Calculated properties

[r2SCAN] O vacancy near the interface of orthorhombic Hf0.5Zr0.5O2(100) on amorphous SiO2, 2.1 Å from interface 2 in a-SiO2, coordinated by 2 Si (remark: one site in one model; a metastable level in HSE06; not converged with the cell's size; the same calculation in HSE06 missed its lab check): Et − EV (+2/+1, o-Hf0.5Zr0.5O2) = 1.42 eV